formula & space group & method & direction-averaged hole mass mh (harmonic mean) [m₀] \\
\hline
MgCd3S2TeSe & Pm & DFT (r2SCAN) & 0.369 \\